First-principles data

Ti₄WCu₃ [P4/mmm] | PBEsol+DMFT | largest persistent d-electron local moment in the paramagnet: 0.586 μ_B | maximum instantaneous local moment of a d shell: 1.740 μ_B | mass enhancement m*/m: 1.412
ordered InAs₀.₈Sb₀.₂ [I4̄m2] | PET-MAD-S 1.6 (machine-learned potential) | enthalpy of formation: -0.34 eV atom⁻¹
B₂Al₂NAsP₂ [C2] | DFT (PBEsol) | computed band gap Eg: 0.00 eV
MgAgZn2 [P4/mmm], on the lattice of MgPdZn2 | vdW-DF-cx (remark: without LO-TO splitting) | maximum zone-center phonon frequency (no LO-TO splitting): 328 cm^-1
Mg₂HfTiN₄ [P2/m] | DFT (r2SCAN) | mean atomic volume: 10.5 A^3/atom
Hf₂Ta₂CN₃ [P3m1], constrained to the Hf₂Zr₂CN₃ lattice | HISS | N(E) within ~0.2 eV of EF: 0.297 states/eV per atom
Li₂SiSSe₂ [Cmc2₁] | hybrid DFT (HSE06) | computed minimum vertical band gap: 3.515 eV
CoAu5 [Cmmm] | vdW-DF-cx (remark: not the ground state) | net spin moment: 0.30 μ_B/atom
ordered Sc₀.₇₅Al₀.₂₅N [Pm3̄m], biaxially strained by +1.5% in the (001) plane | rMS-RPBEl | mean atomic volume: 11.3 A^3/atom
ordered Cd₀.₁₂₅Mg₀.₈₇₅O [P3m1] | DFT (PBEsol) | lowest optical phonon frequency at Γ (imaginary shown as negative): 97.23 cm^-1 | ε∞ (isotropic average): 3.341 | mean long-wavelength refractive index: 1.828 | linear birefringence (e-ray index minus o-ray index): 0.033
AgIr₇ [P4/mmm] | DFT (r2SCAN) (remark: without LO-TO splitting) | maximum zone-center phonon frequency (no LO-TO splitting): 204 cm^-1
tungsten tetraboride [P6₃/mmc] | TM | N(E) within ~0.2 eV of EF: 0.106 states/eV per atom